Calculated properties

DFT (LDA) gives SnTiZr2 (space group P4/mmm) (remark: doubtful: the cell and its end members may not have kept one structure) an energy of mixing from Ti3Sn and Zr3Sn in the Pm-3m structure of 14.24 meV/atom.